Computed values

According to DFT-HSE06, interstitial N in monoclinic HfO2 (space group P21/c) (net spin 0 μB at charge +1 and 1 μB at charge 0, in a metastable form at charge 0) (remark: depends on the cell's size; such energies were too low in their lab check) has a vertical photoionization energy (electron release from charge 0) of 1.13 eV.